First-principles data

LDA run on ScZn2 (space group I41/amd) finished: computed band gap Eg = 0.00 eV